Simulation summary

La2OS2 (Cmc21), (010) surface, 22.9 Å film
functional: r2SCAN
electron affinity: 2.6 eV

corundum-type In2O3 (R-3c), (0001) surface, 9.7 Å film
functional: HLE17
electron affinity: 5.5 eV
expt.: In2O3 (Ia-3): electron affinity 4.3 eV

CdHgZnSe3 (Cm), (010) surface, 6.3 Å film
functional: PBEsol
electron affinity: 4.2 eV

C3NH5Br (P-1, no. 2), sheet, 1 layer
functional: r2SCAN+rVV10
electron affinity: 2.9 eV

Ga1 In1 O6 W1 (100) (P-421m, no. 113), 4.7 Å film
functional: mBEEF
electron affinity: 5.3 eV

alpha-strontium uranate (11-20), 7.8 Å film
functional: HSE06
electron affinity: 2.0 eV

Pb1 S1 Sn1 Te1 (010) (P21/m, no. 11), 8.6 Å film
functional: LDA
electron affinity: 3.9 eV

Ge1 N2 O1 Si1 (010) (Cc, no. 9), 5.6 Å film
functional: MS1
electron affinity: 3.9 eV

Hg1 I2 Pb2 S2 (010) (C2/m, no. 12), 8.9 Å film
functional: r2SCAN
electron affinity: 3.5 eV

I2 S1 Sb2 Se1 (Pm, no. 6), sheet, 2 layers
functional: TASK
remark: doubtful
electron affinity: 4.0 eV

Ca2SCl2 (R-3m), sheet, 2 layers
functional: r2SCAN+D4
electron affinity: 3.2 eV

Ga2 N7 Sc5 (001) (C2/m, no. 12), 13.7 Å film
functional: PBEsol
electron affinity: 2.7 eV